DFT-r2SCAN run on Y₂Pd₄Ga₃ (Cmce) finished: closest Pd–Ga contact distance = 2.53 Å, closest Y–Pd contact distance = 2.99 Å
DFT-r2SCAN run on EuCo2Si2 (I4/mmm) finished: closest Co–Si contact distance = 2.26 Å, closest Eu–Si contact distance = 3.08 Å